Simulation summary

According to r²SCAN+rVV10, Ag_6 cluster supported on a WSe2 monolayer (lowest form found, unreacted with the surface) (remark: this method missed its lab check; the program warned about an electronic state) has a ΔE for detaching one adatom to infinite separation on the surface of 2.10 eV.